Simulation summary

PET-OMAD-S (machine-learned potential) predicts that the point defect v_Se^{×} (site 5 of 8) in MoWNb2Se8 (space group P1) (24-atom supercell, elemental reference states) (remark: doubtful: it includes the strain energy of another functional's geometry) has an E_form of 3.2 eV.
PET-OMAD-S (machine-learned potential) gives the Ba5Se4Te (100) surface (space group Immm) (film 9.4 angstroms in thickness) a surface formation energy of 0.6 J/m2.
WC gives Sc4AsTeSe3 (space group Cm) an electronic density of states near the Fermi level (within about 0.4 eV) of 0.367 states/eV per atom.
v2-sregTM predicts that an ultrathin sheet of PdP2S6 (space group C2) (3-layer) has an E_vac − E_VBM of 6.3 eV.
r2SCAN+SOC gives a neutral Al-on-Sc antisite in Sc2Ga2Al (space group P4/mbm) (30-atom cell, from the pure elements) (remark: doubtful: it includes the strain energy of another functional's geometry) an E_form of 2.1 eV.
GGA-PBEsol gives the Ag8Ge (100) surface (space group I4/mmm) (film 4.3 angstroms in thickness) a calculated band gap of 0.0 eV.
PET-MAD-S 1.6 (machine-learned potential) predicts that CuYMg (space group P-62m) has a B0 of 56 GPa.
r²SCAN gives pyrochlore indium disilicate a B0 of 262 GPa.
GGA-PBEsol predicts that the Co5Fe2Ti (100) surface (space group I4/mmm) (film 5.8 angstroms in thickness) (remark: doubtful) has a work function of 4.8 eV.
vdW-DF2 predicts that the point defect Cu_i^{×} in HfGa2MgO6 (space group R3) (40-atom supercell, elemental reference states) (remark: doubtful: it includes the strain energy of another functional's geometry) has an E_form of 5.8 eV.
HSE06+D3(BJ) predicts that the point defect Sb_Se (site 5 of 5) in TiHf3Se5Te3 (space group P3m1) (5% Sb substitution) has an electronic density of states near the Fermi level (within about 0.4 eV) of 0.166 states/eV per atom.
LDA gives the (11-20) surface of strontium hexafluorogermanate (SrGeF6) (space group R-3m) (film 3.6 angstroms in thickness) (remark: doubtful: it includes the strain energy of another functional's geometry) a surface formation energy of 0.3 J/m2.
r²SCAN gives the point defect O_H (12-fold site) in Ba2H3Br (space group P-3m1) (8.33% O substitution) (remark: doubtful: the moment doesn't fit the electron count, so bands are partly filled on this k-mesh) a net spin magnetic moment per cell of 0.556 Bohr magnetons and a largest atomic spin magnetic moment of 0.093 Bohr magnetons.
HSE12s gives TiS2I2 (space group C2/m) a calculated band gap of 1.7 eV.
r²SCAN gives the point defect Al_Cd (next to 1 S, 1 Se and 2 Te) in Cd4SSe2Te (space group Pma2) (substitution level 1/16) a lattice parameter along the a axis of 8.754 Å, a lattice parameter b of 8.704 Å, a c-axis lattice parameter of 6.165 Å, an average distance from the dopant site to its 4 nearest neighbors of 2.503 Å and a relative variation of the volume per atom of -0.145 %.
GGA-PBEsol gives orthorhombic CsPbCl3 (space group Pnma) a heat of formation of -1.6 eV atom⁻¹.
AM05 predicts that ZnTi2N (space group P63/mmc) has an electronic density of states near the Fermi level (within about 0.4 eV) of 0.549 states/eV per atom.
r²SCAN gives the point defect Zn_Au in AuFe4Ta (space group F-43m) (substitution level 1/4) an electronic density of states near the Fermi level (within about 0.4 eV) of 0.709 states/eV per atom, a degree of spin polarisation around EF of -34.19 %, a net spin magnetic moment per cell of 34.23 Bohr magnetons and a largest atomic spin magnetic moment of 2.509 Bohr magnetons.
PET-OMat-S (machine-learned potential) predicts that Cu2Fe3Ni3 (space group Cmmm) has a heat of formation of 0.0 eV atom⁻¹.
GAM gives the point defect N_O in Bi2YbO4I (space group P4/mmm) (substitution level 1/16) an electronic density of states near the Fermi level (within about 0.4 eV) of 0.625 states/eV per atom.
r²SCAN predicts that the Tl5LaTe4 (010) surface (space group C2/m) (film 6.9 angstroms in thickness) has an avg. NN distance rNN of 3.171 Å, a film thickness (nucleus to nucleus) of 6.008 Å and a smallest interatomic separation of 3.040 Å.
r²SCAN gives Ga2AlCu2NiZrSc2 (space group Amm2) a heat of formation of -0.6 eV atom⁻¹.
r²SCAN gives the point defect P_As in Bi2Hf4SbAs (space group P-3m1) (substitution level 1/4) an electronic density of states near the Fermi level (within about 0.4 eV) of 0.312 states/eV per atom.
SOGGA predicts that the point defect Sb_Ti in TiTl3OF5 (space group P1) (substitution level 1/4) has a net spin magnetic moment per cell of 1 Bohr magnetons and a largest atomic spin magnetic moment of 0.263 Bohr magnetons.
rev-vdW-DF2 predicts that the point defect Sc_Pt in MnP-type platinum silicide (substitution level 1/16) has an electronic density of states near the Fermi level (within about 0.4 eV) of 0.298 states/eV per atom.
HSE predicts that TmFe2Si2 (space group I4/mmm) has a calculated band gap of 0.0 eV.
GGA-PBEsol predicts that the point defect Cu_i^{×} in Ca2LiNTe (space group P4/mmm) (calculated in a cell of 30 atoms) has a calculated largest energy gap near the Fermi level of 0.372 eV and a calculated HOMO-LUMO energy gap ΔEHL of 0.000 eV.
HSE12 gives the Cd2PbSe3 (010) surface (space group C2/c) (film 12.3 angstroms in thickness) a calculated band gap of 1.5 eV.
r²SCAN predicts that the Pd5Mo (10-10) surface (space group P-62m) (film 12.4 angstroms in thickness) has a work function of 4.8 eV.
r²SCAN predicts that La substituting for Nb in Nb (space group Im-3m) (1 in 32) has an electronic density of states near the Fermi level (within about 0.4 eV) of 1.340 states/eV per atom.
MVS predicts that an ultrathin sheet of MoSSe (space group Pnnm) (3-layer) has an E_vac − E_VBM of 5.5 eV.
GGA-PBEsol gives the ZnAg2Mg (110) surface (space group Fm-3m) (film 9.0 angstroms in thickness) an electronic density of states near the Fermi level (within about 0.2 eV) of 0.340 states/eV per atom.